Simulation summary

cubic Co2FeAl (Fm-3m, No. 225), Li substitutional on Co, 6.25% Li | TM | density of states within about 0.4 eV of the Fermi energy: 0.343 states/eV per atom | DOS spin polarization near EF: 23.75 % | total spin moment ms of the cell: 38.01 μB | largest on-site spin moment: 2.737 μB
monoclinic SrRuCuO5 (C2/c, No. 15), neutral missing Cu atom, 32-atom cell | DFT-r2SCAN | density of states within about 0.4 eV of the Fermi energy: 0.591 states/eV per atom
tetragonal Pt9InSn2 (P4/mmm, No. 123), neutral missing Sn atom, 24-atom cell | rev-vdW-DF2 | density of states within about 0.4 eV of the Fermi energy: 0.660 states/eV per atom
trigonal BaInTeO6 (P312, No. 149), neutral missing O atom, 27-atom cell | DFT-PBEsol | density of states within about 0.4 eV of the Fermi energy: 0.568 states/eV per atom
rhombohedral Hf2Te3 (R-3, No. 148), neutral N interstitial, 30-atom cell | DFT (LDA) | density of states within about 0.4 eV of the Fermi energy: 0.458 states/eV per atom
rhombohedral Ru2CoAgAl4 (R-3m, No. 166) | DFT-PBEsol | density of states within about 0.4 eV of the Fermi energy: 0.409 states/eV per atom
tetragonal TaMoC2 (P4/mmm, No. 123) | DFT-r2SCAN | density of states within about 0.4 eV of the Fermi energy: 0.471 states/eV per atom
monoclinic AuO (C2/c, No. 15) | vdW-DF2 | density of states within about 0.4 eV of the Fermi energy: 0.232 states/eV per atom
tetragonal Zr4CuP (P4/mcc, No. 124), B substitutional on P, 1 in 4 | DFT-r2SCAN | density of states within about 0.4 eV of the Fermi energy: 0.887 states/eV per atom
cubic FeNbF6 (Fm-3m, No. 225) | DFT-PBEsol | density of states within about 0.4 eV of the Fermi energy: 0.565 states/eV per atom | DOS spin polarization near EF: -98.70 % | largest on-site spin moment: 3.456 μB
Ni2InTe (Pbcm), neutral Te vacancy, 32-atom cell | DFT-PBEsol | density of states within about 0.4 eV of the Fermi energy: 0.583 states/eV per atom
tetragonal FeAuZn (P4/nmm, No. 129) | DFT-HSE06 | density of states within about 0.4 eV of the Fermi energy: 0.321 states/eV per atom | DOS spin polarization near EF: -28.67 % | largest on-site spin moment: 3.134 μB
La8Ge3AsTe4 (R-3m) | DFT (LDA) | density of states within about 0.4 eV of the Fermi energy: 0.270 states/eV per atom
ScCu5 (P6/mmm) | HSEsol | density of states within about 0.4 eV of the Fermi energy: 0.412 states/eV per atom | isotropic shear modulus μ (Hill approximation): 49.10 GPa | E_Hill: 130.1 GPa | elastic modulus C11: 191.2 GPa | elastic modulus C12: 87.59 GPa | elastic modulus C13: 83.46 GPa
hexagonal Zr5Sb3P (P6_3/mcm, No. 193), neutral Sb-on-Zr antisite (17-fold site), 36-atom cell | DFT-PBEsol | density of states within about 0.4 eV of the Fermi energy: 0.547 states/eV per atom
VRh7 (Fm-3m), neutral Rh vacancy (next to 10 Rh and 2 V), 32-atom cell | DFT-r2SCAN | density of states within about 0.4 eV of the Fermi energy: 1.096 states/eV per atom